First-principles data

W2Si3O12 (P321) was studied in r2SCAN, where its highest vibration at Γ, without the longitudinal shift equals 1280 cm⁻¹.